Calculated properties

According to TPSS, Ta2NbSi6 in C222 (remark: doubtful: it includes the strain energy of another functional's geometry) has a ΔEf of -0.57 eV atom⁻¹.
At the PBE+U level, Cs2Co3O4 in C2/c shows a ΔEf of -1.31 eV atom⁻¹.
At the PBEsol level, tetragonal TiNi in P4/nmm, #129 shows a ΔEf of -0.31 eV atom⁻¹. Experimentally, TiNi (CsCl type, Pm-3m) has a formation enthalpy of -15.9 kcal/mol (298 K).
According to LAK, Sc2InN3 in C2/m (C2/m order with 44% unlike pairs) (remark: doubtful: it includes the strain energy of another functional's geometry) has a ΔEf of -1.36 eV atom⁻¹.